Calculations on a (112̄0) slab of ZrCuSn intermetallic (P6₃mc) (8.8 Å film) with MACE-MPA-0 (machine-learned potential) yield a surface energy of 1.3 J m-2.
Calculations on Sn₄Hg₂Se₃Te₃ (Pm) with GGA-PBEsol yield a strong-absorption onset (α = 10 μm⁻¹) of 0.881 eV, a reflectance R at λ = 589 nm of 52.54 %, a refractive index n (λ = 589 nm) of 4.183, an imaginary part of the refractive index at 589 nm of 2.897, a refractive index n (λ = 193 nm) of 1.302 and an imaginary part of the refractive index at 193 nm of 1.968.
With HSE06 hybrid DFT, we obtain for the strontium silver telluride SrAg₂Te₂ (I4/mmm) a theoretical Eg (direct) of 1.268 eV and a hole effective mass mh* harmonically averaged over directions of 0.413 mₑ.
With r2SCAN meta-GGA, we obtain for a (112̄0) slab of Sc₄RhInGa₂ intermetallic (R3̄m) (11.8 Å film) a DOS within ~0.2 eV of EF of 0.544 states/eV per atom.
Calculations on a neutral vacant Pb site (VPb) in Pb₃Mn₃P₂TeO₁₄ (P321) (46-atom cell) with HSE06 hybrid DFT (remark: not the ground state) yield an average outward displacement of the defect's nearest neighbors of 0.137 angstrom and a greatest distance moved by any host atom of 0.874 angstrom.
With PET-OMAD-S (machine-learned potential), we obtain for the niobium gallium carbide Nb₄GaC₃ (P6₃/mmc) an isotropic shear modulus μ (Hill approximation) of 118.1 GPa, a modulus of elasticity (Hill average) of 296.4 GPa, a C11 of 349.0 GPa, a C12 of 115.9 GPa, a C13 of 143.0 GPa and a C33 of 311.8 GPa.
With r²SCAN+SOC, we obtain for the (001) surface of InBr2 (Pnna) (10.3 Å film) (remark: doubtful: it includes the strain energy of another functional's geometry) a surface energy of 0.1 J m-2.
With EAM (force field), we obtain for TaCo₂Al₅ intermetallic (I4/mmm) (remark: doubtful: it relaxed to a cell whose proportions differ from the given one's by over 8%) a C44 of 56.64 GPa, a Poisson's ratio (Hill) of 0.388, a polycrystalline longitudinal elastic wave velocity vl of 5.208 km/s, a S-wave velocity of the polycrystalline material of 2.227 km/s and an elastic-constant Debye temperature TD of 303.1 K.
With r²SCAN+rVV10, we obtain for a (001) slab of zirconium titanium carbide Zr₂Ti₂C₃ (C2/m) (5.3 Å film) a surface energy of 2.4 J m-2.
With HSE06 hybrid DFT, we obtain for a (100) slab of ZnIn₂GeN₄ (I4̄2m) (7.1 Å film) a theoretical Eg (direct) of 0.249 eV.
Calculations on the (010) surface of ZnTe (Pmmn) (13.2 Å film) with BEEF-vdW yield a theoretical Eg (direct) of 1.361 eV. Experimentally, bulk ZnTe (F-43m) has a band gap of 2.26 eV (298 K).
Calculations on a Li-on-Cu substitution (LiCu) (site 1 of 2) in enargite-type Cu₃SbS₄ (1 in 12) with BEEF-vdW (remark: doubtful: the average over energy may be far from the value at the Fermi level itself, and can even change the other way) yield a DOS within ~0.4 eV of EF of 0.221 states/eV per atom.